With HISS, we obtain for Mg4Mn4Si3Ge (I4mm) (+1% uniaxial strain along [110]) (remark: not the ground state; doubtful) a volume of 18.7 Å³/atom.